Calculated properties

Crystal	System	Method	Isotropic ¹H HFCC a_iso [MHz]	Electron–nuclear dipolar coupling A_dip of ¹H (A∥ = A_iso + 2A_dip) [MHz]	Spin density integrated over the atom's Voronoi cell [electrons]
alpha-quartz SiO2	Sn(Si)-H(i), charge 0, spin 1/2, about C1 symmetry, nucleus: H with 1 O at 0.97 Å, part of the defect, 2.72 Å from the atom with the most spin	r2SCAN on HSE06 geometries	0.38	1.60	0.001